LaHICl (space group P63mc)
functional: r2SCAN + spin-orbit coupling
conduction-band spin splitting: 6 meV
linear spin-splitting coefficient of the conduction band: 0.13 eV Å